Calculated properties

At the rev-vdW-DF2//r2SCAN+rVV10 level, SiMe3(NEt2) adsorbed on Si(100)-(2×1), with one H on each dimer atom (molecularly adsorbed at 0.85 per nm²) (remark: not checked against measurements) shows an adsorption energy (negative if bound) of -0.56 eV. According to rev-vdW-DF2, HBr adsorbed on Mo(110) precovered with 8.0 N per nm² (1.12 nm² cell) (remark: this method missed its lab check on clean surfaces) has an adsorption energy (negative if bound) of -0.29 eV. At the r2SCAN+rVV10 level, RuCp2 adsorbed on amorphous Al2O3 with 7.2 OH per nm² (molecularly adsorbed at 0.90 per nm²) (remark: not checked against measurements; one small patch, and a learned potential made the glass; the surface is metastable, as it has a lower form) shows an adsorption energy (negative if bound) of -0.87 eV. According to RPBE//rev-vdW-DF2, Ru(acac)2(CO)2 adsorbed on Ru(0001) precovered with 5.0 H per nm² (1.59 nm² cell, acac: acetylacetonate) (remark: the same calculation in rev-vdW-DF2 missed its lab check on clean surfaces; the search may have missed a lower arrangement of the layer) has an adsorption energy (negative if bound) of 0.67 eV and a change in adsorption energy from the clean surface (positive if weaker) of 0.15 eV. According to rev-vdW-DF2//r2SCAN+rVV10, Sn(NMe2)4 adsorbed on Si0.5Ge0.5(100), with OH on each dimer's Si and H on its Ge, on alternate sides of the row (molecularly adsorbed at 0.82 per nm²) (remark: not checked against measurements; one random arrangement of the alloy; at best metastable, as a reacted form is lower in r2SCAN+rVV10) has an adsorption energy (negative if bound) of -1.09 eV. According to ωB97M-V//r2SCAN+rVV10, atomic O adsorbed on fluorinated β-Ga2O3(010), with 2.9 terminal F and 8.7 bridging F per nm² (coverage of 0.73 × 10¹⁴ cm⁻²) (remark: not checked against measurements; the surface is metastable, as it has a lower form; a bond of the surface opens) has an adsorption energy (negative if bound) of -1.33 eV and an adsorption energy (against half a free O2 molecule) of 1.35 eV. According to RPBE//rev-vdW-DF2, HBr adsorbed on Si-terminated C49-TiSi2(021) (axes a < c < b) (remark: the same calculation in rev-vdW-DF2 missed its lab check; some starts fell apart, so it may be short-lived) has an adsorption energy (negative if bound) of 0.01 eV. According to rev-vdW-DF2//r2SCAN+rVV10, W(CO)6 adsorbed on AlN(0001), with NH2 on three in four of the top Al atoms and NH3 on the rest (coverage 1.00 per nm², intact) (remark: not checked against measurements; the slab has an unscreened polarization field) has an adsorption energy (negative if bound) of -0.37 eV. At the rev-vdW-DF2//r2SCAN+rVV10 level, adsorbed AlCl3 on the hydroxylated (001) surface of monoclinic HfO2, with 7.6 bridging OH groups per nm² (molecularly adsorbed at 0.95 per nm²) (remark: not checked against measurements; counts from the monomer, though the vapour can be largely dimers; at best metastable, as a reacted form is lower in r2SCAN+rVV10) shows an adsorption energy (negative if bound) of -2.44 eV. According to optB88-vdW//rev-vdW-DF2, N/Ti-terminated TiN(100) with adsorbed CH3OH (remark: the same calculation in rev-vdW-DF2 missed its lab check) has an adsorption energy (negative if bound) of -0.79 eV and a formation energy (against CH4(g), H2O(g) and H2(g)) of 0.36 eV. At the ωB97M-V//r2SCAN+rVV10 level, 2,2,6,6-tetramethyl-3,5-heptanedione (enol) adsorbed on bare Cu2O(111) (molecularly adsorbed at 0.81 per nm²) (remark: at best metastable, as a reacted form is lower in r2SCAN+rVV10) shows an adsorption energy (negative if bound) of -1.63 eV. At the RPBE-D3//r2SCAN+rVV10 level, iPrOH adsorbed on bare monoclinic ZrO2(-111) (molecularly adsorbed at 0.75 per nm²) shows an adsorption energy (negative if bound) of -1.25 eV. According to rev-vdW-DF2//r2SCAN+rVV10, AsH3/a-SiO2 with 4.1 surface Si-CH3 groups per nm² (molecularly adsorbed at 0.69 per nm²) (remark: not checked against measurements; one small patch, and a learned potential made the glass) has an adsorption energy (negative if bound) of -0.29 eV. At the optB88-vdW//rev-vdW-DF2 level, TaCl3 adsorbed on the nitrogen-terminated (10-11) face of epsilon-phase TaN (remark: the same calculation in rev-vdW-DF2 missed its lab check) shows an adsorption energy (negative if bound) of -5.71 eV and a formation energy (against Ta(s), HCl(g) and H2(g)) of -5.89 eV. According to rev-vdW-DF2, CH2CHNH2 adsorbed on the Si-terminated NiSi2(111) surface (remark: this method missed its lab check) has an adsorption energy (negative if bound) of -1.08 eV and a formation energy (against CH4(g), NH3(g) and H2(g)) of 1.71 eV. According to rev-vdW-DF2, Ta(CH3)3Cl2 adsorbed on the Al-terminated Al3Ta(110) surface (remark: this method missed its lab check; an adsorbed state has a lower form, perhaps behind a barrier) has an adsorption energy (negative if bound) of -0.57 eV and a formation energy (against Ta(s), CH4(g), HCl(g) and H2(g)) of 0.31 eV. At the rev-vdW-DF2 level, MoO2I adsorbed on Si-terminated tetragonal MoSi2(112) (remark: this method missed its lab check; the surface itself rearranges) shows an adsorption energy (negative if bound) of -5.05 eV and a formation energy (against Mo(s), HI(g), H2O(g) and H2(g)) of -3.30 eV. According to r2SCAN+rVV10, 1,4-di-tert-butyl-1,4-diazabutadiene adsorbed on bare Cu(111) (molecularly adsorbed at 0.67 per nm²) (remark: this method missed its lab check) has an adsorption energy (negative if bound) of -1.69 eV. At the RPA@PBEsol//r2SCAN+rVV10 level, H2S/β-Si3N4(0001) with 6.0 NH2 and 6.0 NH per nm² (molecularly adsorbed at 0.67 per nm²) (remark: not checked against measurements) shows an adsorption energy (negative if bound) of -0.18 eV. According to r2SCAN+rVV10, Cl adatom on clean NiO(100) (coverage of 0.73 × 10¹⁴ cm⁻²) (remark: not checked against measurements; no Hubbard U) has an adsorption energy (negative if bound) of -2.33 eV and an adsorption energy (against half a free Cl2 molecule) of -1.02 eV. According to RPBE//rev-vdW-DF2, C2H4 adsorbed on the O-precovered Al-terminated θ-CuAl2(001) surface (10.9 O atoms/nm²) (1.46 nm² surface supercell) (remark: the same calculation in rev-vdW-DF2 missed its lab check on clean surfaces; the surface itself rearranges; the layer rearranges into a higher form than its reference, and a lower one may exist; the layer has a lower arrangement that the search missed; may include a further rebuilding of the surface) has an adsorption energy (negative if bound) of 0.31 eV and a change in adsorption energy from the clean surface (positive if weaker) of 1.00 eV. At the CCSD(T)-corrected RPA+rSE//r2SCAN+rVV10 level, HfCl4 adsorbed on freestanding monolayer h-BN (molecularly adsorbed at 0.74 per nm²) (remark: not checked against measurements) shows an adsorption energy (negative if bound) of -0.39 eV. At the ωB97M-V//r2SCAN+rVV10 level, Hf(OMe)4 adsorbed on amorphous Si2N2O with 1.7 NH2, 3.4 OH and 3.4 NH per nm² (coverage 0.85 per nm², intact) (remark: not checked against measurements; one small patch, and a learned potential made the glass; counts from the monomer, though the vapour can be largely dimers; the surface is metastable, as it has a lower form) shows an adsorption energy (negative if bound) of -1.52 eV. According to RPBE-D3//r2SCAN+rVV10, hexafluoroacetylacetone (enol) adsorbed on chlorinated rutile TiO2(110), with 2.6 terminal Cl and 2.6 bridging Cl per nm² (coverage 0.87 per nm², intact) (remark: not checked against measurements; depends on the slab's thickness) has an adsorption energy (negative if bound) of -0.54 eV.